crystal  symmetry  method  remark  net spin moment [μ_B/atom]
Hf3Ru3SiP2  P-62m  DFT-PBE  -  0.00
U$_4$Ru$_6$Ir$_7$  C2/m, No. 12  DFT-r2SCAN  -  0.00
Cs$_2$CeInCl$_6$  Fm$\bar{3}$m, No. 225  DFT-r2SCAN  -  0.10
V7O15  P-1  r2SCAN+U  the magnetic order is undecided  0.14
Sr$_3$Cr$_2$Re$_2$O$_{12}$  R3m, No. 160  DFT-r2SCAN  -  0.21
MgAuGa  P6$_3$/mmc, No. 194  DFT-PBE  -  0.00
ordered Cs$_{0.5}$Li$_{0.5}$PO$_3$  P1, No. 1  DFT-r2SCAN  -  0.00
BaV(BO3)2  R-3  r2SCAN+U  -  0.10
NaTaO$_2$  R3m, No. 160  DFT-r2SCAN  -  0.00
NbO  Pm-3m  DFT-PBEsol  -  0.00
ZnGaZrN3  R3m  DFT-r2SCAN  -  0.00
Si$_2$H$_2$S$_3$  P$\bar{4}$2$_1$c, No. 114  r2SCAN+D4  -  0.00
TlAtF6  Cmme  DFT-r2SCAN  -  0.00
AlSbTe  P31m  r2SCANh  -  0.00
LaCo$_2$Ge$_2$  I4/mmm, No. 139  DFT-PBE  -  0.00
BiI  P2$_1$/m, No. 11  r2SCAN+rVV10  -  0.00